DFT-r2SCAN run on Rb4K2Be2O5 [C2/m] finished: energy of formation = -1.8 eV/atom
DFT-r2SCAN run on ZrCu4 [I4/m] finished: energy of formation = -0.1 eV/atom
r2SCAN+rVV10 run on CsGa3I8 [C2/m] finished: energy of formation = -0.7 eV/atom
DFT-r2SCAN run on Sc6BiSb2As3 [C2/m] finished: energy of formation = -1.3 eV/atom
r2SCAN+rVV10 run on La5PdSe8 [I-4] finished: energy of formation = -2.0 eV/atom
r2SCAN+rVV10 run on Sm2(Se2O5)2(SeO3) [P2_1/c] finished: energy of formation = -1.7 eV/atom
DFT-r2SCAN run on Sc2Rh5ZnSi2 [P4/mbm] finished: energy of formation = -1.0 eV/atom
r2SCAN+rVV10 run on GeH2SI2 [Cmc2_1] finished: energy of formation = -0.2 eV/atom